Calculated properties

Calculations on interstitial Au diffusion in cubic diamond (C) (path: the lowest for long-range travel, charge -1) with DFT-r2SCAN (remark: this method missed its lab check) yield a migration energy E$_m$ at ΔV/V$_0$ = -1.5% (hydrostatic) of 7.652 eV, a migration energy E$_m$ at ΔV/V$_0$ = +1.5% (hydrostatic) of 7.544 eV, an E$_m$ at -2% biaxial (001) in-plane strain, most favourable orientation of 7.572 eV, an E$_m$ at +2% biaxial (001) in-plane strain, most favourable orientation of 7.340 eV, a migration energy at -1% strain under uniaxial stress along [110], most favorable orientation of 7.395 eV and a migration energy at +1% strain under uniaxial stress along [110], most favorable orientation of 7.340 eV.

With DFT-r2SCAN, we obtain for Ge migration by the interstitial mechanism in MgO (space group Fm-3m) (path: the lowest for long-range travel, charge +2) (remark: a rival form or path lies close; not checked against measurements) a migration energy E$_m$ at ΔV/V$_0$ = -1.5% (hydrostatic) of 1.819 eV, a migration energy E$_m$ at ΔV/V$_0$ = +1.5% (hydrostatic) of 1.705 eV, an E$_m$ at -2% biaxial (001) in-plane strain, most favourable orientation of 1.573 eV, an E$_m$ at +2% biaxial (001) in-plane strain, most favourable orientation of 1.266 eV, a migration energy at -1% strain under uniaxial stress along [110], most favorable orientation of 1.770 eV and a migration energy at +1% strain under uniaxial stress along [110], most favorable orientation of 1.642 eV.

With DFT-r2SCAN, we obtain for Co migration by the interstitial mechanism in diamond cubic Si (space group Fd-3m) (path: the lowest for long-range travel, charge 0) (remark: a rival form or path lies close; a doubtful electronic state; this method missed its lab check) a migration energy E$_m$ at ΔV/V$_0$ = -1.5% (hydrostatic) of 0.286 eV, a migration energy E$_m$ at ΔV/V$_0$ = +1.5% (hydrostatic) of 0.195 eV, an E$_m$ at +2% biaxial (001) in-plane strain, most favourable orientation of 0.146 eV, a migration energy at -1% strain under uniaxial stress along [110], most favorable orientation of 0.244 eV and a migration energy at +1% strain under uniaxial stress along [110], most favorable orientation of 0.209 eV.

Calculations on interstitial F diffusion in tetragonal HfSiO$_4$ (space group #141) (path: the lowest for long-range travel along one line, charge +1) with DFT-r2SCAN (remark: a rival form or path lies close; not checked against measurements) yield a migration energy E$_m$ at ΔV/V$_0$ = -1.5% (hydrostatic) of 1.616 eV, a migration energy E$_m$ at ΔV/V$_0$ = +1.5% (hydrostatic) of 1.803 eV, a migration energy at -2% biaxial strain in the (001) plane of 1.649 eV, a migration energy at +2% biaxial strain in the (001) plane of 1.779 eV, a migration energy at -1% strain under uniaxial stress along [100], most favorable orientation of 1.710 eV and a migration energy at +1% strain under uniaxial stress along [100], most favorable orientation of 1.742 eV.

With DFT-PBEsol, we obtain for migration of the As$_{Si}$–V$_{Si}$ pair in CaF2-type CoSi$_2$ (path: the lowest for long-range travel) (remark: a rival form or path lies close; not checked against measurements) a migration energy E$_m$ at ΔV/V$_0$ = -1.5% (hydrostatic) of 1.817 eV, a migration energy E$_m$ at ΔV/V$_0$ = +1.5% (hydrostatic) of 1.715 eV, an E$_m$ at -2% biaxial (001) in-plane strain, most favourable orientation of 1.693 eV, an E$_m$ at +2% biaxial (001) in-plane strain, most favourable orientation of 1.482 eV, a migration energy at -1% strain under uniaxial stress along [100], most favorable orientation of 1.706 eV and a migration energy at +1% strain under uniaxial stress along [100], most favorable orientation of 1.725 eV.

With DFT-r2SCAN, we obtain for Cu migration by the interstitial mechanism in HfO2 (space group Pca21) (path: the lowest for long-range travel along one line, charge +2) (remark: the supercell may bias an open shell's anisotropy; not checked against measurements) a migration energy E$_m$ at ΔV/V$_0$ = -1.5% (hydrostatic) of 1.941 eV, a migration energy E$_m$ at ΔV/V$_0$ = +1.5% (hydrostatic) of 1.846 eV, a migration energy at -2% biaxial strain in the (001) plane of 1.980 eV, a migration energy at +2% biaxial strain in the (001) plane of 1.842 eV, a migration energy at -1% strain under uniaxial stress along [100] of 1.910 eV and a migration energy at +1% strain under uniaxial stress along [100] of 1.874 eV.

With DFT-PBEsol, we obtain for He migration by the interstitial mechanism in Al (space group Fm-3m) (path: the lowest for long-range travel) (remark: a rival form or path lies close; this method missed its lab check) a migration energy E$_m$ at ΔV/V$_0$ = -1.5% (hydrostatic) of 0.176 eV, a migration energy E$_m$ at ΔV/V$_0$ = +1.5% (hydrostatic) of 0.138 eV, a migration energy at -1% strain under uniaxial stress along [100], most favorable orientation of 0.159 eV and a migration energy at +1% strain under uniaxial stress along [100], most favorable orientation of 0.151 eV.

With DFT-r2SCAN, we obtain for N migration by the interstitial mechanism in β-Ga2O3 (space group C2/m) (path: the lowest for long-range travel along one line, charge +3) (remark: a rival form or path lies close; not checked against measurements) a migration energy E$_m$ at ΔV/V$_0$ = -1.5% (hydrostatic) of 0.623 eV, a migration energy E$_m$ at ΔV/V$_0$ = +1.5% (hydrostatic) of 0.624 eV, a migration energy at -2% biaxial strain in the (001) plane of 0.741 eV, a migration energy at -1% strain under uniaxial stress along [100] of 0.600 eV and a migration energy at +1% strain under uniaxial stress along [100] of 0.637 eV.

With DFT-r2SCAN, we obtain for migration of the Cu$_{Zn}$–V$_{Zn}$ pair in B4 ZnO (path: the lowest for long-range travel within one plane, charge -2) (remark: a rival form or path lies close; the supercell may bias an open shell's anisotropy; not checked against measurements) a migration energy E$_m$ at ΔV/V$_0$ = -1.5% (hydrostatic) of 1.012 eV, a migration energy E$_m$ at ΔV/V$_0$ = +1.5% (hydrostatic) of 1.174 eV, a migration energy at -2% biaxial strain in the (001) plane of 0.937 eV, a migration energy at +2% biaxial strain in the (001) plane of 1.279 eV, a migration energy at -1% strain under uniaxial stress along [100], most favorable orientation of 1.008 eV and a migration energy at +1% strain under uniaxial stress along [100], most favorable orientation of 1.079 eV.

With DFT-r2SCAN, we obtain for interstitial Cl diffusion in zinc blende SiC (path: the lowest for long-range travel, charge +1) (remark: a rival form or path lies close; not checked against measurements) a migration energy E$_m$ at ΔV/V$_0$ = -1.5% (hydrostatic) of 1.646 eV, a migration energy E$_m$ at ΔV/V$_0$ = +1.5% (hydrostatic) of 1.599 eV, an E$_m$ at -2% biaxial (001) in-plane strain, most favourable orientation of 1.609 eV, an E$_m$ at +2% biaxial (001) in-plane strain, most favourable orientation of 1.545 eV, a migration energy at -1% strain under uniaxial stress along [110], most favorable orientation of 1.642 eV and a migration energy at +1% strain under uniaxial stress along [110], most favorable orientation of 1.680 eV.

Calculations on interstitial W diffusion in Ge-I (path: the lowest for long-range travel, charge 0) with DFT-r2SCAN (remark: a change of spin could lower the barrier; a rival form or path lies close; this method missed its lab check) yield a migration energy E$_m$ at ΔV/V$_0$ = -1.5% (hydrostatic) of 0.744 eV, a migration energy E$_m$ at ΔV/V$_0$ = +1.5% (hydrostatic) of 0.490 eV, an E$_m$ at -2% biaxial (001) in-plane strain, most favourable orientation of 0.805 eV, an E$_m$ at +2% biaxial (001) in-plane strain, most favourable orientation of 0.366 eV, a migration energy at -1% strain under uniaxial stress along [110], most favorable orientation of 0.630 eV and a migration energy at +1% strain under uniaxial stress along [110], most favorable orientation of 0.528 eV.

With DFT-r2SCAN, we obtain for C migration by the interstitial mechanism in alpha-Al2O3 (space group R-3c) (path: the lowest for long-range travel, charge -2) (remark: not checked against measurements) a migration energy E$_m$ at ΔV/V$_0$ = -1.5% (hydrostatic) of 2.211 eV, a migration energy E$_m$ at ΔV/V$_0$ = +1.5% (hydrostatic) of 2.039 eV, a migration energy at -2% biaxial strain in the (001) plane of 2.090 eV, a migration energy at +2% biaxial strain in the (001) plane of 2.163 eV, a migration energy at -1% strain under uniaxial stress along [100], most favorable orientation of 2.033 eV and a migration energy at +1% strain under uniaxial stress along [100], most favorable orientation of 2.060 eV.

Calculations on migration of the S$_{N}$–V$_{N}$ pair in rock salt TiN (path: the lowest for long-range travel) with DFT-PBEsol (remark: a rival form or path lies close; not checked against measurements) yield a migration energy E$_m$ at ΔV/V$_0$ = -1.5% (hydrostatic) of 3.691 eV, a migration energy E$_m$ at ΔV/V$_0$ = +1.5% (hydrostatic) of 3.528 eV, an E$_m$ at -2% biaxial (001) in-plane strain, most favourable orientation of 3.405 eV, an E$_m$ at +2% biaxial (001) in-plane strain, most favourable orientation of 2.944 eV, a migration energy at -1% strain under uniaxial stress along [100], most favorable orientation of 3.424 eV and a migration energy at +1% strain under uniaxial stress along [100], most favorable orientation of 3.461 eV.

Calculations on B migration by the vacancy mechanism in zinc-blende GaAs (space group F-43m) (path: the lowest for long-range travel, on Ga's site, paired with a vacancy of Ga, charge -3) with DFT-r2SCAN (remark: this method missed its lab check) yield a migration energy E$_m$ at ΔV/V$_0$ = -1.5% (hydrostatic) of 3.004 eV, a migration energy E$_m$ at ΔV/V$_0$ = +1.5% (hydrostatic) of 2.832 eV, an E$_m$ at -2% biaxial (001) in-plane strain, most favourable orientation of 2.981 eV, an E$_m$ at +2% biaxial (001) in-plane strain, most favourable orientation of 2.757 eV, a migration energy at -1% strain under uniaxial stress along [110], most favorable orientation of 2.923 eV and a migration energy at +1% strain under uniaxial stress along [110], most favorable orientation of 2.858 eV.

Calculations on migration of the Cu$_{Ir}$–V$_{Ir}$ pair in fcc Ir (path: the lowest for long-range travel) with DFT-PBEsol (remark: a rival form or path lies close; this method missed its lab check) yield a migration energy E$_m$ at ΔV/V$_0$ = -1.5% (hydrostatic) of 2.486 eV, a migration energy E$_m$ at ΔV/V$_0$ = +1.5% (hydrostatic) of 2.336 eV, an E$_m$ at -2% biaxial (111) in-plane strain, most favourable orientation of 2.478 eV, an E$_m$ at +2% biaxial (111) in-plane strain, most favourable orientation of 2.155 eV, a migration energy at -1% strain under uniaxial stress along [100], most favorable orientation of 2.364 eV and a migration energy at +1% strain under uniaxial stress along [100], most favorable orientation of 2.269 eV.

Calculations on interstitial P diffusion in zinc blende ZnS (space group #216) (path: the lowest for long-range travel, charge -1) with DFT-r2SCAN (remark: a rival form or path lies close; not checked against measurements) yield a migration energy E$_m$ at ΔV/V$_0$ = -1.5% (hydrostatic) of 0.825 eV, a migration energy E$_m$ at ΔV/V$_0$ = +1.5% (hydrostatic) of 0.818 eV, an E$_m$ at -2% biaxial (001) in-plane strain, most favourable orientation of 0.769 eV, an E$_m$ at +2% biaxial (001) in-plane strain, most favourable orientation of 0.740 eV, a migration energy at -1% strain under uniaxial stress along [110], most favorable orientation of 0.813 eV and a migration energy at +1% strain under uniaxial stress along [110], most favorable orientation of 0.857 eV.

With DFT-r2SCAN, we obtain for interstitial S diffusion in low quartz (SiO$_2$) (path: the lowest for long-range travel along one line, charge 0) (remark: a rival form or path lies close; not checked against measurements) a migration energy E$_m$ at ΔV/V$_0$ = -1.5% (hydrostatic) of 0.905 eV, a migration energy E$_m$ at ΔV/V$_0$ = +1.5% (hydrostatic) of 0.953 eV, a migration energy at -2% biaxial strain in the (001) plane of 0.934 eV, a migration energy at +2% biaxial strain in the (001) plane of 0.933 eV, a migration energy at -1% strain under uniaxial stress along [100], most favorable orientation of 0.900 eV and a migration energy at +1% strain under uniaxial stress along [100], most favorable orientation of 0.926 eV.

Calculations on interstitial B diffusion in cubic Sc$_2$O$_3$ (path: the lowest for long-range travel, charge +3) with DFT-r2SCAN (remark: a rival form or path lies close; not checked against measurements) yield a migration energy E$_m$ at ΔV/V$_0$ = -1.5% (hydrostatic) of 2.193 eV, a migration energy E$_m$ at ΔV/V$_0$ = +1.5% (hydrostatic) of 2.273 eV, an E$_m$ at -2% biaxial (001) in-plane strain, most favourable orientation of 1.999 eV, an E$_m$ at +2% biaxial (001) in-plane strain, most favourable orientation of 2.076 eV, a migration energy at -1% strain under uniaxial stress along [110], most favorable orientation of 2.154 eV and a migration energy at +1% strain under uniaxial stress along [110], most favorable orientation of 2.235 eV.

With DFT-r2SCAN, we obtain for interstitial La diffusion in monoclinic ZrO$_2$ (space group #14) (path: the lowest for long-range travel along one line, charge +3) (remark: a rival form or path lies close; not checked against measurements) a migration energy E$_m$ at ΔV/V$_0$ = -1.5% (hydrostatic) of 1.827 eV, a migration energy E$_m$ at ΔV/V$_0$ = +1.5% (hydrostatic) of 1.978 eV, a migration energy at +2% biaxial strain in the (001) plane of 2.194 eV, a migration energy at -1% strain under uniaxial stress along [100] of 1.841 eV and a migration energy at +1% strain under uniaxial stress along [100] of 1.968 eV.

Calculations on interstitial Al diffusion in β-Si$_3$N$_4$ (path: the lowest for long-range travel along one line, charge +3) with DFT-r2SCAN (remark: not checked against measurements) yield a migration energy E$_m$ at ΔV/V$_0$ = -1.5% (hydrostatic) of 0.258 eV, a migration energy E$_m$ at ΔV/V$_0$ = +1.5% (hydrostatic) of 0.222 eV, a migration energy at -2% biaxial strain in the (001) plane of 0.334 eV, a migration energy at +2% biaxial strain in the (001) plane of 0.158 eV, a migration energy at -1% strain under uniaxial stress along [100] of 0.242 eV and a migration energy at +1% strain under uniaxial stress along [100] of 0.217 eV.

Calculations on interstitial Na diffusion in anatase TiO$_2$ (path: the lowest for long-range travel, charge +1) with DFT-r2SCAN (remark: not checked against measurements) yield a migration energy E$_m$ at ΔV/V$_0$ = -1.5% (hydrostatic) of 0.580 eV, a migration energy E$_m$ at ΔV/V$_0$ = +1.5% (hydrostatic) of 0.469 eV, a migration energy at -2% biaxial strain in the (001) plane of 0.461 eV, a migration energy at +2% biaxial strain in the (001) plane of 0.642 eV, a migration energy at -1% strain under uniaxial stress along [100], most favorable orientation of 0.481 eV and a migration energy at +1% strain under uniaxial stress along [100], most favorable orientation of 0.518 eV.

Calculations on migration of the Zr$_{Ag}$–V$_{Ag}$ pair in cubic Ag (space group #225) (path: the lowest for long-range travel) with DFT-PBEsol (remark: a rival form or path lies close; this method missed its lab check) yield a migration energy E$_m$ at ΔV/V$_0$ = -1.5% (hydrostatic) of 0.747 eV, a migration energy E$_m$ at ΔV/V$_0$ = +1.5% (hydrostatic) of 0.735 eV, an E$_m$ at -2% biaxial (111) in-plane strain, most favourable orientation of 0.715 eV, an E$_m$ at +2% biaxial (111) in-plane strain, most favourable orientation of 0.677 eV, a migration energy at -1% strain under uniaxial stress along [100], most favorable orientation of 0.713 eV and a migration energy at +1% strain under uniaxial stress along [100], most favorable orientation of 0.680 eV.

With DFT-r2SCAN, we obtain for Zr migration by the interstitial mechanism in wurtzite GaN (space group P63mc) (path: the lowest for long-range travel within one plane, charge +2) (remark: a rival form or path lies close; a doubtful electronic state; not checked against measurements) a migration energy E$_m$ at ΔV/V$_0$ = -1.5% (hydrostatic) of 1.683 eV, a migration energy E$_m$ at ΔV/V$_0$ = +1.5% (hydrostatic) of 1.678 eV, a migration energy at -2% biaxial strain in the (001) plane of 1.463 eV, a migration energy at -1% strain under uniaxial stress along [100], most favorable orientation of 1.627 eV and a migration energy at +1% strain under uniaxial stress along [100], most favorable orientation of 1.693 eV.

Calculations on Br migration by the interstitial mechanism in InGaZnO4 (space group P2/m) (with its cations ordered, path: the lowest for long-range travel along one line, charge +1) with DFT-r2SCAN (remark: a rival form or path lies close; not checked against measurements) yield a migration energy E$_m$ at ΔV/V$_0$ = -1.5% (hydrostatic) of 1.161 eV, a migration energy E$_m$ at ΔV/V$_0$ = +1.5% (hydrostatic) of 1.238 eV, a migration energy at -2% biaxial strain in the (001) plane of 0.812 eV, a migration energy at -1% strain under uniaxial stress along [100] of 1.027 eV and a migration energy at +1% strain under uniaxial stress along [100] of 1.360 eV.